DFT results

According to RPA, on RPBE's structures, the (112) face of TiAl₂Ge in I4/mmm (sites: 1) has a chlorine adsorption energy in the random phase approximation of -1.20 eV, a RPA adsorption energy of OH of -1.15 eV and an E_ads(Cl) − E_ads(OH) (RPA) of -0.05 eV.